## Ni2AgIO6 (space group R3, no. 146)
GAM results
remark: not the ground state; doubtful
magnetic moment: 0.00 μB per atom

## FeKSe2 (space group C2/c, no. 15), +0.75% biaxial strain in the (001) plane
PBEsol results
magnetic moment: 0.00 μB per atom

## Al6Zn2Mn (space group P-62c, no. 190)
PBEsol results
magnetic moment: 0.03 μB per atom

## W2Ru7Co3 (space group Pm)
PBEsol results
magnetic moment: 0.03 μB per atom